DFT results

- amorphous InGaZnO4, Ga atom (bonded to 4 O at 1.80 to 1.86 Å), defect-free, quenched sample 1: r2SCAN meta-GGA (remark: such values missed their lab check; a learned potential made the glass) ⁷¹Ga quadrupole coupling constant (C_Q) 12.3 MHz, EFG asymmetry parameter η 0.31